Simulation summary

At the HSE level, cubic barium titanium oxide shows a theoretical smallest valence-to-conduction band gap at the same k-point of 3.261 eV. Experimentally, it has a band gap of 3.41 eV (thermal gap from high-temperature equilibrium conductivity (above 600 C), conductivity minimum vs PO2).